Computed values

Formula, Space group, Method, Magnetization M [μB/atom]
Ca₅CdSn₃, Cmcm, r²SCAN, 0.0
BiCdS₂Cl, Pnma, GGA-PBE, 0.0
Zr₂Os₂Si, C2/c, GGA-PBE, 0.0
double perovskite barium yttrium ruthenate, -, GGA-PBE, 0.0
Ta3Pt, Pm-3n, GGA-PBE, 0.0
BaPbSe₂, R-3m, r²SCANh, 0.0
UIrSn, P-62m, r²SCAN, 0.0
CoFe₄O₈, R3m, r²SCAN+U, 0.4